Computed values

* PdNiP in P4/nmm: MACE-MPA-0 (machine-learned potential) (remark: without LO-TO splitting) highest phonon wavenumber at q = 0 (without LO–TO splitting) 414 cm^-1